First-principles data

[r2SCAN's bands fitted to HSE06's (with spin-orbit coupling)] Ba3GaN3 [P2_1/c], temperature: 900, bands: hse06, carriers: electrons, doping: 19: band gap of the bands used, in HSE06 with spin-orbit coupling = 2.30 eV
[r2SCAN's bands fitted to HSE06's (with spin-orbit coupling)] ordered Mg0.75Zn0.25O [Pm-3m]: band gap of the bands used, in HSE06 with spin-orbit coupling = 4.20 eV